harmonic transition-state theory on r²SCAN+rVV10//rev-vdW-DF2 run on reaction N2H4* → 2 NH2* on Ru(10-15) precovered with 1.8 PhEt per nm², 1.69 nm² cell, PhEt: ethylbenzene (remark: the same calculation in rev-vdW-DF2 missed its lab check on clean surfaces' barriers) finished: log10 k_f(200 °C) in s⁻¹ = 10.1, log10 k_f(300 °C) in s⁻¹ = 10.7, log10 k_f(400 °C) in s⁻¹ = 11.1, base-10 logarithm of the per-site reverse rate constant in s⁻¹ at 300 °C and unit coverages = -14.7
harmonic transition-state theory on RPBE//rev-vdW-DF2 run on reaction Ir(cod)(Cp)* + O* → Ir(Cp)* + cyclo[CH(O)CH2CH2CHCHCH2CH2CH]* on Ir(211), cod: 1,5-cyclooctadiene (remark: an adsorbate's ring lies on the surface, and has nearly left its metal; the saddle is only one stage's, and another may be higher; the barrier may be far too high, as the path may not begin at the reactant's lowest pose; DFT didn't follow the whole path) finished: base-10 logarithm of the per-site forward rate constant in s⁻¹ at 200 °C and unit coverages = -26.1, base-10 logarithm of the per-site forward rate constant in s⁻¹ at 300 °C and unit coverages = -19.4, base-10 logarithm of the per-site forward rate constant in s⁻¹ at 400 °C and unit coverages = -14.7